Relaxed structures from a DFT study of these cases:
- an O vacancy with added H near the interface of amorphous Al2O3 on SnO(001)
- an O vacancy near the interface of amorphous Al2O3 on SnO(001)

They can include metastable forms and reference structures, such as a clean host or a free molecule. Learned potentials proposed many of the starting structures, and made any amorphous part.

A periodic cell (Al50HO122Sn48, charge +2, net moment 1 μB), relaxed in r2SCAN+rVV10:
221
Lattice="10.7281 0 0 0 10.7281 0 0 0 28.4067" pbc="T T T"
Sn 7.108 1.982 1.63
Sn 4.536 4.611 1.623
Sn 9.964 4.764 1.608
Sn 7.126 7.391 1.606
Sn 9.682 10.151 1.637
Sn 1.768 2.039 1.683
Sn 1.778 7.457 1.818
Sn 4.262 9.991 1.838
O 8.576 3.396 2.65
O 3.203 6.03 2.715
O 8.583 6.087 2.722
O 5.657 0.585 2.757
O 0.309 0.767 2.794
O 5.9 5.952 2.767
O 5.667 8.63 2.795
O 0.307 8.824 2.79
O 8.358 8.767 2.823
O 2.972 0.656 2.942
O 8.332 0.737 2.921
O 3.215 3.333 2.868
O 5.894 3.264 2.886
O 0.521 3.449 2.879
O 0.541 6.138 2.896
O 2.989 8.68 3.103
Sn 9.785 2.101 3.948
Sn 7.26 4.679 3.893
Sn 4.466 1.982 4.009
Sn 1.879 4.711 3.987
Sn 4.496 7.257 3.994
Sn 9.771 7.436 3.95
Sn 7.032 10.052 3.973
Sn 1.586 10.123 4.055
Sn 1.805 1.94 6.493
Sn 7.165 1.941 6.467
Sn 4.607 4.554 6.48
Sn 9.972 4.682 6.474
Sn 1.819 7.304 6.489
Sn 7.179 7.325 6.501
Sn 4.383 9.904 6.499
Sn 9.732 10.031 6.493
O 5.739 0.535 7.533
O 3.255 5.905 7.549
O 0.363 0.643 7.605
O 3.256 3.212 7.634
O 8.618 3.331 7.556
O 5.943 5.902 7.646
O 8.618 6.017 7.609
O 0.371 8.687 7.575
O 3.049 0.531 7.665
O 8.41 0.659 7.713
O 5.934 3.217 7.736
O 0.562 3.324 7.68
O 0.58 6.006 7.714
O 5.733 8.59 7.662
O 8.419 8.7 7.718
O 3.059 8.569 7.773
Sn 4.507 1.851 8.77
Sn 9.838 1.986 8.764
Sn 1.935 4.617 8.765
Sn 7.305 4.615 8.763
Sn 4.503 7.215 8.786
Sn 9.867 7.342 8.79
Sn 1.691 9.965 8.769
Sn 7.064 10.019 8.807
Sn 1.757 1.622 11.127
Sn 4.672 4.542 11.139
Sn 10.177 4.532 11.246
Sn 7.154 7.246 11.324
Sn 1.904 7.254 11.303
Sn 9.655 9.978 11.282
Sn 4.403 9.863 11.434
Sn 7.001 1.791 11.524
O 0.275 0.6 12.256
O 3.293 5.754 12.282
O 0.381 8.619 12.323
O 2.939 0.407 12.388
O 0.942 3.203 12.355
O 5.994 5.668 12.367
O 8.641 5.956 12.381
O 5.799 0.314 12.463
O 8.975 3.304 12.453
O 0.654 5.91 12.509
O 5.773 8.372 12.609
O 8.457 8.618 12.599
O 8.4 0.592 12.658
O 3.83 3.26 12.657
O 3.077 8.418 12.742
H 3.998 2.307 12.761
Sn 9.919 7.259 13.374
Sn 2.141 4.419 13.505
Sn 7.429 4.449 13.481
Sn 9.947 1.846 13.621
Sn 1.725 9.926 13.644
Sn 4.509 7.046 13.687
Sn 7.041 9.899 13.731
O 10.602 4.707 15.463
Al 10.55 6.704 15.877
O 1.699 6.315 16.138
Sn 4.634 2.792 16.278
O 3.254 8.867 16.342
Al 1.433 4.578 16.383
O 10.726 8.27 16.632
Al 9.543 4.439 16.836
O 8.952 6.096 16.799
O 2.686 3.501 17.052
Al 2.567 7.501 17.101
O 8.553 3.031 17.168
O 3.611 1.03 17.256
O 0.539 1.638 17.281
O 8.845 0.059 17.351
Al 3.868 10.011 17.455
Al 9.786 9.271 17.614
Al 9.62 1.617 17.67
Al 2.145 1.939 17.764
O 5.754 3.655 17.844
O 0.274 4.678 17.907
O 8.19 8.523 18.004
O 5.583 9.457 17.97
Al 8.252 6.793 18.244
O 4.01 6.959 18.239
Al 7.288 10.195 18.178
Al 7.331 2.788 18.55
O 6.553 6.483 18.604
O 1.618 7.153 18.635
O 6.6 1.152 18.672
Al 5.448 7.873 18.796
O 2.784 9.681 18.879
Al 5.829 4.915 19.095
Al 0.397 5.89 19.247
O 10.568 9.441 19.237
O 9.076 1.978 19.32
O 9.332 6.147 19.502
O 2.22 1.839 19.575
Al 3.126 6.203 19.615
O 7.182 4.054 19.817
Al 1.434 8.576 19.836
O 1.839 4.983 20.045
O 7.678 10.11 19.978
Al 2.831 0.209 20.108
O 4.518 5.216 20.252
Al 6.334 0.724 20.448
Al 9.412 9.793 20.533
O 5.611 8.311 20.559
O 4.458 0.545 20.666
Al 2.011 3.285 20.679
O 0.429 7.227 20.73
Al 9.782 2.12 20.879
O 2.929 7.421 20.908
O 1.762 9.893 21.114
O 6.172 2.281 21.334
Al 9.285 6.552 21.311
O 0.476 2.995 21.399
O 8.789 8.332 21.356
O 9.922 0.445 21.548
Al 7.077 8.948 21.504
O 3.507 3.172 21.632
Al 7.181 3.849 21.642
Al 4.386 7.914 21.838
O 8.754 3.116 21.879
O 7.72 5.744 21.858
Al 4.563 1.808 21.95
Al 4.218 4.825 22.143
Al 1.326 6.38 22.054
O 6.702 10.626 22.065
O 10.46 5.5 22.286
O 4.853 6.448 22.622
O 2.509 5.234 22.796
Al 1.987 9.379 22.783
Al 10.025 3.842 22.945
O 5.867 4.285 22.946
O 3.759 9.185 22.905
O 6.694 8.184 23.033
Al 6.58 6.295 23.111
O 1.377 7.761 23.209
Al 10.396 0.581 23.325
O 4.271 1.067 23.501
Al 7.255 0.58 23.573
O 1.2 10.573 23.743
O 10.465 2.258 23.813
O 7.136 2.248 24.045
O 8.868 10.679 23.971
O 8.976 4.342 24.304
Al 4.552 9.916 24.338
O 3.865 3.617 24.571
Al 2.524 4.768 24.564
Al 5.714 3.304 24.659
O 7.02 6.577 24.795
O 6.302 10.343 24.759
Al 1.319 7.384 24.939
Al 6.798 8.388 24.864
Al 3.608 1.764 25.066
O 0.923 4.248 25.079
O 5.004 8.342 25.195
O 2.767 6.371 25.348
Al 8.237 2.929 25.403
O 10.534 6.664 25.411
Al 0.359 2.469 25.52
O 3.475 10.574 25.58
O 1.974 1.794 25.656
Al 9.945 4.974 25.669
O 5.171 1.982 25.849
O 1.31 8.877 25.76
Al 9.005 10.555 25.792
Al 1.556 10.692 25.814
O 10.574 0.569 25.933
O 6.842 3.978 25.859
O 8.362 8.824 25.906
O 7.912 1.144 26.282
Al 6.934 5.661 26.317
Al 4.186 7.157 26.261
Al 6.21 0.692 26.385
O 9.729 3.261 26.386
Al 9.457 7.507 26.622
O 8.639 5.924 26.804
O 5.411 6.168 26.932
O 3.294 8.195 27.375
Al 3.769 9.946 27.402
O 5.436 10.406 27.499
Al 1.472 8.64 27.591
O 2.008 10.365 27.646
O 10.54 8.119 27.816

A periodic cell (Al50HO122Sn48, charge +1), relaxed in r2SCAN+rVV10:
221
Lattice="10.7281 0 0 0 10.7281 0 0 0 28.4067" pbc="T T T"
Sn 7.119 2.013 1.635
Sn 4.542 4.647 1.633
Sn 9.971 4.775 1.617
Sn 7.125 7.416 1.613
Sn 9.681 10.164 1.645
Sn 1.778 2.057 1.693
Sn 1.772 7.473 1.825
Sn 4.258 10.029 1.843
O 5.66 0.624 2.744
O 8.589 3.412 2.66
O 3.203 6.061 2.722
O 8.585 6.105 2.712
O 0.314 0.775 2.786
O 5.901 5.99 2.78
O 5.657 8.668 2.783
O 0.299 8.828 2.787
O 8.349 8.785 2.829
O 8.337 0.754 2.916
O 5.908 3.303 2.877
O 3.228 3.36 2.861
O 0.535 3.456 2.877
O 0.542 6.143 2.895
O 2.977 0.682 2.955
O 2.983 8.712 3.083
Sn 7.266 4.707 3.907
Sn 4.479 2.018 4.019
Sn 9.795 2.111 3.96
Sn 1.883 4.727 4.001
Sn 4.494 7.296 4.005
Sn 9.767 7.449 3.962
Sn 7.029 10.081 3.98
Sn 1.585 10.138 4.066
Sn 1.822 1.94 6.512
Sn 7.189 1.984 6.497
Sn 4.618 4.601 6.507
Sn 9.989 4.684 6.501
Sn 1.813 7.306 6.512
Sn 7.17 7.364 6.507
Sn 4.371 9.95 6.513
Sn 9.73 10.043 6.506
O 5.743 0.6 7.525
O 0.379 0.629 7.601
O 3.279 3.233 7.616
O 8.642 3.355 7.599
O 3.257 5.928 7.587
O 8.618 6.041 7.589
O 5.717 8.64 7.633
O 0.356 8.674 7.56
O 3.056 0.556 7.711
O 8.427 0.68 7.721
O 0.588 3.314 7.668
O 5.96 3.286 7.734
O 0.581 5.995 7.733
O 5.946 5.964 7.664
O 8.408 8.719 7.716
O 3.044 8.598 7.753
Sn 4.519 1.896 8.785
Sn 9.866 1.986 8.8
Sn 1.95 4.609 8.8
Sn 7.316 4.67 8.78
Sn 4.5 7.264 8.816
Sn 9.86 7.354 8.799
Sn 1.684 9.968 8.798
Sn 7.057 10.048 8.816
Sn 4.842 4.489 11.248
Sn 1.867 1.647 11.261
Sn 10.132 4.528 11.269
Sn 1.915 7.148 11.34
Sn 9.634 10.007 11.336
Sn 7.121 1.923 11.392
Sn 7.117 7.407 11.358
Sn 4.448 10.002 11.44
O 0.298 0.569 12.312
O 8.63 5.947 12.302
O 0.301 8.565 12.295
O 5.81 0.555 12.418
O 0.857 3.179 12.414
O 8.915 3.258 12.442
O 3.304 5.653 12.361
O 5.939 5.995 12.439
O 2.936 0.303 12.523
O 3.582 3.031 12.45
O 0.646 5.853 12.57
O 5.675 8.632 12.647
O 8.415 0.608 12.69
O 8.374 8.629 12.701
H 4.07 2.283 12.837
O 2.971 8.297 12.765
Sn 7.306 4.461 13.412
Sn 9.856 7.232 13.367
Sn 2.124 4.379 13.514
Sn 9.96 1.86 13.637
Sn 4.502 7.121 13.711
Sn 1.663 9.813 13.662
Sn 6.97 10.091 13.744
O 10.603 4.703 15.446
Al 10.544 6.683 15.848
O 1.702 6.294 16.127
Sn 4.62 2.796 16.257
Al 1.442 4.554 16.349
O 3.242 8.862 16.35
O 0.001 8.227 16.653
Al 9.535 4.421 16.802
O 8.945 6.075 16.793
O 2.689 3.495 17.075
Al 2.565 7.482 17.081
O 8.552 3.012 17.161
O 8.849 0.042 17.347
O 3.616 1.023 17.262
O 0.547 1.608 17.295
Al 3.867 10.003 17.45
Al 9.787 9.253 17.602
Al 9.623 1.603 17.656
Al 2.15 1.928 17.767
O 5.751 3.641 17.832
O 0.268 4.652 17.889
O 8.188 8.508 17.998
O 5.581 9.446 17.97
Al 8.254 6.776 18.229
O 4.014 6.941 18.232
Al 7.288 10.181 18.159
Al 7.327 2.776 18.529
O 6.556 6.47 18.604
O 1.628 7.132 18.631
O 6.602 1.139 18.664
Al 5.449 7.859 18.784
O 2.787 9.667 18.881
Al 5.826 4.902 19.08
Al 0.395 5.867 19.218
O 10.568 9.43 19.228
O 9.08 1.959 19.311
O 9.335 6.135 19.493
O 2.222 1.823 19.581
Al 3.123 6.188 19.602
O 7.179 4.037 19.805
Al 1.429 8.564 19.82
O 1.835 4.969 20.043
O 7.675 10.095 19.968
Al 2.833 0.193 20.105
O 4.516 5.199 20.243
Al 6.338 0.71 20.436
Al 9.411 9.782 20.519
O 5.61 8.295 20.553
O 4.461 0.529 20.662
Al 2.013 3.272 20.675
O 0.428 7.218 20.721
Al 9.786 2.106 20.867
O 2.929 7.393 20.912
O 1.763 9.875 21.109
O 6.176 2.265 21.327
Al 9.297 6.542 21.296
O 8.791 8.32 21.346
O 0.479 2.979 21.399
O 9.924 0.431 21.54
Al 7.078 8.933 21.49
O 3.51 3.157 21.627
Al 7.185 3.836 21.627
O 7.729 5.729 21.847
Al 4.388 7.897 21.831
Al 4.568 1.793 21.943
O 8.758 3.103 21.867
Al 1.337 6.366 22.034
Al 4.224 4.812 22.129
O 6.707 10.612 22.055
O 10.469 5.487 22.275
O 4.862 6.433 22.614
O 2.517 5.219 22.789
Al 1.989 9.359 22.776
Al 10.033 3.827 22.93
O 5.873 4.269 22.934
O 3.762 9.169 22.899
O 6.701 8.169 23.021
Al 6.589 6.281 23.098
O 1.383 7.742 23.202
Al 10.401 0.565 23.314
O 4.275 1.053 23.495
Al 7.261 0.562 23.563
O 1.204 10.557 23.734
O 10.466 2.241 23.806
O 7.141 2.23 24.033
O 8.874 10.662 23.962
O 8.984 4.326 24.291
Al 4.555 9.899 24.335
Al 5.719 3.287 24.647
O 3.871 3.601 24.567
Al 2.531 4.754 24.555
O 6.307 10.326 24.748
O 7.029 6.562 24.782
Al 1.325 7.367 24.932
Al 6.802 8.373 24.853
Al 3.615 1.745 25.062
O 0.931 4.231 25.07
O 5.008 8.324 25.182
O 2.772 6.355 25.342
Al 8.244 2.913 25.389
O 10.538 6.647 25.399
Al 0.364 2.451 25.512
O 1.979 1.778 25.648
O 3.483 10.562 25.578
Al 9.952 4.958 25.659
O 5.181 1.966 25.841
O 6.85 3.962 25.843
O 1.325 8.858 25.754
Al 9.013 10.537 25.784
Al 1.565 10.674 25.815
O 10.581 0.551 25.924
O 8.365 8.807 25.892
O 7.92 1.128 26.268
Al 6.939 5.644 26.304
Al 4.19 7.146 26.255
Al 6.219 0.675 26.377
O 9.734 3.244 26.374
Al 9.459 7.49 26.611
O 8.644 5.906 26.789
O 5.415 6.149 26.912
O 3.305 8.183 27.373
Al 3.777 9.935 27.424
O 5.452 10.379 27.482
Al 1.479 8.623 27.595
O 2.01 10.35 27.639
O 10.542 8.109 27.796

A periodic cell (Al50HO122Sn48, charge +2, net moment 1 μB), relaxed in r2SCAN+rVV10:
221
Lattice="10.7281 0 0 0 10.7281 0 0 0 28.4067" pbc="T T T"
Sn 7.107 1.983 1.63
Sn 4.534 4.607 1.621
Sn 9.962 4.765 1.608
Sn 7.13 7.392 1.604
Sn 9.686 10.153 1.638
Sn 1.766 2.037 1.684
Sn 1.78 7.454 1.815
Sn 4.265 9.987 1.837
O 8.571 3.399 2.649
O 3.203 6.024 2.714
O 8.584 6.09 2.724
O 5.658 0.583 2.757
O 0.31 0.767 2.801
O 5.901 5.949 2.76
O 5.672 8.628 2.796
O 0.313 8.824 2.786
O 8.363 8.77 2.82
O 2.972 0.65 2.938
O 8.333 0.739 2.919
O 3.211 3.328 2.866
O 5.891 3.262 2.886
O 0.517 3.449 2.877
O 0.542 6.137 2.896
O 2.995 8.675 3.099
Sn 9.782 2.103 3.949
Sn 7.258 4.68 3.891
Sn 9.774 7.438 3.95
Sn 4.464 1.978 4.008
Sn 1.877 4.708 3.987
Sn 4.498 7.253 3.992
Sn 7.035 10.052 3.972
Sn 1.59 10.118 4.055
Sn 1.799 1.931 6.495
Sn 7.165 1.943 6.463
Sn 4.604 4.547 6.475
Sn 9.974 4.685 6.475
Sn 1.821 7.299 6.495
Sn 7.183 7.33 6.499
Sn 4.385 9.894 6.5
Sn 9.74 10.035 6.497
O 5.739 0.532 7.53
O 0.363 0.643 7.623
O 3.249 3.201 7.627
O 8.613 3.338 7.55
O 3.254 5.893 7.554
O 5.943 5.902 7.634
O 8.62 6.025 7.607
O 0.378 8.684 7.575
O 3.05 0.52 7.66
O 8.411 0.666 7.71
O 5.93 3.217 7.732
O 0.557 3.323 7.679
O 0.582 6.002 7.723
O 5.741 8.587 7.67
O 8.425 8.709 7.716
O 3.07 8.556 7.774
Sn 4.503 1.842 8.764
Sn 9.833 1.991 8.771
Sn 1.935 4.604 8.767
Sn 7.303 4.619 8.755
Sn 4.507 7.205 8.785
Sn 9.87 7.346 8.792
Sn 1.698 9.961 8.783
Sn 7.069 10.024 8.805
Sn 4.681 4.534 11.109
Sn 1.822 1.661 11.197
Sn 10.139 4.538 11.242
Sn 1.91 7.235 11.294
Sn 7.155 7.273 11.325
Sn 9.675 10.008 11.279
Sn 4.404 9.842 11.442
Sn 6.983 1.799 11.488
O 0.287 0.601 12.296
O 3.293 5.711 12.265
O 0.385 8.61 12.301
O 2.931 0.33 12.408
O 3.608 3.108 12.426
O 0.844 3.211 12.387
O 8.894 3.313 12.423
O 5.986 5.685 12.361
O 8.64 5.975 12.385
O 5.789 0.328 12.455
O 0.657 5.906 12.518
O 8.39 0.61 12.626
O 5.775 8.383 12.628
O 8.464 8.64 12.595
O 3.073 8.365 12.742
H 4.044 2.32 12.791
Sn 9.921 7.276 13.37
Sn 2.103 4.425 13.489
Sn 7.413 4.479 13.489
Sn 9.926 1.876 13.606
Sn 1.705 9.888 13.65
Sn 4.511 7.026 13.683
Sn 7.047 9.929 13.722
O 10.614 4.713 15.459
Al 10.558 6.71 15.871
O 1.71 6.317 16.134
Sn 4.633 2.803 16.278
O 3.265 8.871 16.34
Al 1.437 4.584 16.395
O 0.007 8.27 16.636
Al 9.547 4.444 16.829
O 8.957 6.1 16.792
O 2.692 3.508 17.055
Al 2.575 7.506 17.096
O 8.557 3.037 17.163
O 8.854 0.063 17.349
O 3.619 1.038 17.251
O 0.545 1.648 17.275
Al 3.876 10.017 17.451
Al 9.794 9.275 17.613
Al 9.625 1.623 17.663
Al 2.151 1.942 17.763
O 5.758 3.658 17.839
O 0.277 4.684 17.905
O 8.197 8.527 18
O 5.59 9.463 17.967
Al 8.259 6.797 18.237
O 4.017 6.962 18.235
Al 7.296 10.2 18.174
Al 7.338 2.792 18.546
O 6.56 6.487 18.598
O 1.626 7.157 18.63
O 6.606 1.156 18.668
Al 5.455 7.878 18.792
O 2.791 9.689 18.874
Al 5.834 4.92 19.089
Al 0.403 5.897 19.245
O 10.576 9.445 19.235
O 9.082 1.985 19.314
O 9.337 6.154 19.498
O 2.226 1.843 19.572
Al 3.133 6.208 19.612
O 7.187 4.058 19.812
Al 1.444 8.58 19.833
O 1.846 4.987 20.04
O 7.685 10.115 19.975
Al 2.838 0.214 20.106
O 4.524 5.221 20.248
Al 6.34 0.729 20.444
Al 9.42 9.798 20.53
O 5.619 8.315 20.555
O 4.465 0.55 20.663
Al 2.017 3.29 20.675
O 0.436 7.23 20.727
Al 9.788 2.126 20.874
O 2.937 7.43 20.901
O 1.769 9.898 21.11
O 6.178 2.286 21.33
Al 9.288 6.556 21.307
O 0.481 3 21.394
O 8.796 8.336 21.353
O 9.928 0.451 21.544
Al 7.083 8.953 21.501
O 3.513 3.177 21.628
Al 7.185 3.854 21.637
Al 4.393 7.92 21.834
Al 4.569 1.813 21.947
O 8.759 3.122 21.873
O 7.724 5.748 21.853
Al 4.223 4.83 22.139
Al 1.327 6.383 22.053
O 6.709 10.631 22.061
O 10.463 5.505 22.282
O 4.857 6.453 22.618
O 2.513 5.239 22.792
Al 1.992 9.384 22.78
Al 10.029 3.846 22.942
O 5.873 4.29 22.942
O 3.765 9.19 22.902
O 6.698 8.188 23.028
Al 6.584 6.3 23.107
O 1.383 7.766 23.206
Al 10.402 0.586 23.321
O 4.276 1.072 23.498
Al 7.26 0.585 23.57
O 1.205 10.579 23.739
O 10.47 2.264 23.809
O 7.14 2.253 24.041
O 8.873 10.684 23.967
O 8.98 4.346 24.3
Al 4.557 9.921 24.335
O 3.87 3.622 24.567
Al 2.529 4.773 24.56
Al 5.718 3.309 24.655
O 7.025 6.582 24.79
O 6.307 10.347 24.756
Al 1.325 7.389 24.936
Al 6.803 8.393 24.861
Al 3.613 1.768 25.063
O 0.928 4.253 25.075
O 5.009 8.347 25.191
O 2.772 6.376 25.344
Al 8.241 2.934 25.4
O 10.539 6.669 25.407
Al 0.364 2.474 25.517
O 3.48 10.579 25.577
O 1.979 1.799 25.652
Al 9.95 4.979 25.666
O 5.176 1.987 25.846
O 1.315 8.882 25.756
Al 9.01 10.559 25.788
Al 1.561 10.698 25.811
O 10.579 0.574 25.929
O 6.847 3.983 25.855
O 8.367 8.829 25.901
O 7.917 1.149 26.278
Al 6.939 5.666 26.313
Al 4.191 7.161 26.258
Al 6.215 0.697 26.383
O 9.734 3.266 26.382
Al 9.462 7.512 26.618
O 8.644 5.928 26.799
O 5.416 6.172 26.928
O 3.298 8.199 27.371
Al 3.774 9.949 27.401
O 5.441 10.411 27.496
Al 1.477 8.645 27.588
O 2.013 10.369 27.643
O 10.545 8.124 27.811

A periodic cell (Al50HO122Sn48, net moment 1 μB), relaxed in r2SCAN+rVV10:
221
Lattice="10.7281 0 0 0 10.7281 0 0 0 28.4067" pbc="T T T"
Sn 7.078 1.988 1.641
Sn 4.514 4.618 1.639
Sn 9.934 4.744 1.618
Sn 7.109 7.39 1.617
Sn 9.658 10.135 1.639
Sn 1.739 2.025 1.69
Sn 1.772 7.436 1.808
Sn 4.247 9.998 1.839
O 8.544 3.388 2.67
O 3.19 6.021 2.743
O 8.566 6.08 2.728
O 5.63 0.6 2.767
O 0.279 0.742 2.792
O 5.883 5.963 2.776
O 5.653 8.641 2.794
O 0.294 8.797 2.762
O 8.345 8.762 2.833
O 2.942 0.648 2.946
O 8.305 0.727 2.913
O 3.183 3.325 2.856
O 5.861 3.28 2.891
O 0.489 3.424 2.881
O 0.528 6.113 2.882
O 2.976 8.675 3.087
Sn 7.233 4.681 3.915
Sn 4.434 1.987 4.024
Sn 9.757 2.08 3.963
Sn 1.849 4.694 4
Sn 4.477 7.27 4.012
Sn 9.762 7.424 3.955
Sn 7.012 10.053 3.987
Sn 1.564 10.1 4.058
Sn 1.766 1.903 6.507
Sn 7.135 1.949 6.495
Sn 4.57 4.567 6.505
Sn 9.94 4.647 6.499
Sn 1.781 7.268 6.508
Sn 7.14 7.327 6.507
Sn 4.337 9.914 6.511
Sn 9.694 10.004 6.502
O 5.695 0.565 7.531
O 0.327 8.633 7.548
O 0.33 0.591 7.604
O 3.22 3.197 7.602
O 8.582 3.317 7.59
O 3.218 5.891 7.591
O 8.581 6.003 7.595
O 5.69 8.604 7.625
O 3.007 0.518 7.696
O 8.377 0.641 7.705
O 0.528 3.275 7.665
O 5.901 3.251 7.73
O 5.908 5.929 7.653
O 0.544 5.956 7.72
O 3.017 8.562 7.743
O 8.382 8.683 7.714
Sn 4.461 1.862 8.784
Sn 9.809 1.948 8.798
Sn 1.9 4.57 8.801
Sn 7.265 4.631 8.783
Sn 4.466 7.23 8.816
Sn 9.829 7.317 8.8
Sn 1.648 9.928 8.796
Sn 7.021 10.01 8.816
Sn 1.796 1.619 11.245
Sn 4.772 4.461 11.256
Sn 10.06 4.487 11.266
Sn 1.861 7.111 11.339
Sn 9.589 9.942 11.338
Sn 7.053 1.874 11.372
Sn 7.077 7.358 11.361
Sn 4.385 9.952 11.413
O 0.239 0.521 12.308
O 8.577 5.887 12.32
O 0.263 8.512 12.307
O 5.739 0.519 12.389
O 3.487 2.974 12.397
O 0.772 3.14 12.392
O 8.83 3.203 12.412
O 3.247 5.622 12.368
O 2.874 0.268 12.477
O 5.893 5.954 12.45
O 8.347 0.553 12.644
O 0.585 5.812 12.554
O 5.646 8.597 12.595
O 2.943 8.29 12.719
O 8.344 8.571 12.688
H 3.982 2.237 12.8
Sn 7.226 4.403 13.409
Sn 9.809 7.176 13.387
Sn 2.051 4.336 13.519
Sn 9.884 1.816 13.627
Sn 4.455 7.101 13.717
Sn 1.625 9.787 13.652
Sn 6.901 10.059 13.727
O 10.565 4.633 15.543
Sn 4.641 3.539 15.828
Al 10.514 6.608 15.875
O 1.683 6.246 16.127
O 3.237 8.794 16.323
Al 1.409 4.518 16.432
O 10.703 8.177 16.612
O 8.923 6.016 16.846
Al 9.56 4.378 16.963
O 2.728 3.545 17.076
Al 2.593 7.407 17.087
O 0.551 1.826 17.219
O 8.88 0.039 17.277
O 8.613 2.975 17.461
Al 3.854 9.886 17.477
Al 9.808 9.238 17.568
O 5.712 3.902 17.69
O 3.384 0.789 17.822
Al 9.699 1.528 17.788
Al 2.157 2.034 17.817
O 5.608 9.447 17.931
O 0.296 4.661 17.982
O 8.209 8.528 17.959
Al 7.309 10.199 18.11
O 4.069 6.872 18.237
Al 7.034 2.888 18.326
Al 8.278 6.813 18.26
O 6.664 1.207 18.63
O 1.667 7.088 18.635
O 6.592 6.561 18.673
Al 5.439 7.908 18.823
O 2.953 9.364 18.967
Al 5.801 5.027 19.064
O 10.63 9.441 19.159
Al 0.419 5.9 19.277
O 9.564 1.304 19.515
O 9.365 6.172 19.507
O 2.137 1.935 19.646
Al 3.131 6.194 19.625
O 7.107 4.024 19.729
Al 2.946 0.258 19.791
Al 1.47 8.595 19.812
O 7.639 10.133 19.918
O 1.84 5.002 20.129
O 4.532 5.228 20.278
Al 6.374 0.752 20.405
Al 9.47 10.055 20.401
O 4.508 0.577 20.584
O 5.628 8.337 20.573
O 0.465 7.269 20.709
Al 2.04 3.315 20.769
Al 9.958 2.019 21.02
O 2.947 7.364 20.966
O 1.835 9.983 21.01
O 8.863 8.448 21.247
O 6.205 2.289 21.33
Al 9.352 6.666 21.286
Al 7.154 8.985 21.455
O 0.548 3.035 21.587
Al 7.223 3.852 21.555
O 3.564 3.195 21.668
O 9.996 0.389 21.762
O 8.821 3.142 21.765
O 7.781 5.778 21.799
Al 4.413 7.923 21.835
Al 4.582 1.789 21.902
Al 1.407 6.426 22.011
O 6.755 10.652 22.041
Al 4.28 4.848 22.149
O 10.509 5.571 22.278
O 4.923 6.474 22.636
Al 2.031 9.463 22.674
O 2.564 5.267 22.803
Al 10.069 3.888 22.893
O 5.948 4.306 22.922
O 3.799 9.212 22.88
O 6.806 8.21 23.007
Al 6.662 6.32 23.071
O 1.424 7.832 23.164
Al 10.424 0.538 23.496
O 4.308 1.077 23.479
Al 7.305 0.572 23.556
O 1.299 10.597 23.766
O 10.384 2.26 23.871
O 7.207 2.244 24.025
O 8.865 10.626 24.046
O 9.026 4.383 24.266
Al 4.585 9.943 24.307
Al 2.576 4.8 24.547
Al 5.781 3.32 24.611
O 3.92 3.648 24.557
O 7.077 6.597 24.768
Al 6.848 8.407 24.833
O 6.33 10.366 24.753
Al 1.362 7.425 24.879
Al 3.653 1.796 25.035
O 0.975 4.268 25.061
O 5.049 8.361 25.165
Al 8.314 2.945 25.346
O 2.803 6.405 25.33
O 10.584 6.695 25.388
Al 0.405 2.513 25.505
O 2.013 1.815 25.634
Al 9.991 5.006 25.634
O 3.529 10.598 25.574
O 5.219 2.01 25.816
O 6.909 3.99 25.817
O 1.358 8.886 25.753
Al 9.014 10.554 25.845
Al 1.615 10.698 25.769
O 10.611 0.55 25.875
O 8.378 8.824 25.951
Al 4.231 7.179 26.231
O 7.949 1.163 26.315
Al 6.983 5.673 26.278
Al 6.245 0.718 26.367
O 9.777 3.299 26.373
Al 9.503 7.519 26.613
O 8.688 5.937 26.781
O 5.454 6.176 26.892
O 3.349 8.216 27.363
Al 3.809 9.972 27.384
O 5.468 10.454 27.505
Al 1.52 8.652 27.564
O 2.046 10.381 27.624
O 10.588 8.132 27.807
